Computed values

With DD-PBE0 on HSE06 geometries, we obtain for a N_B-Mg_B pair in h-boron nitride (#194) (in the +2 charge state with spin 1/2, roughly C1 point symmetry, at the measured lattice) a total spin population on the B atoms of 0.02 electrons, a total spin population on the Mg atoms of 0.00 electrons and a total spin population on the N atoms of 0.98 electrons.